Computed values

Formula & System & Functional & Remark & Reaction energy for chemisorption from the gas, with reaction at the surface (negative = exothermic) [eV] \\
\hline
SO2 adsorbed on amorphous SiO2 with 4.1 OH per nm² & coverage 0.69 per nm², reacted: 1 of its O on 1 Si, its S on 1 O, inserted into a surface bond, and in the surface 1 Si-O bond opened & ωB97M-V//r2SCAN+rVV10 & the same calculation in r2SCAN+rVV10 missed its lab check; one small patch, and a learned potential made the glass; the surface is metastable, as it has a lower form; other products may be lower & -0.83 \\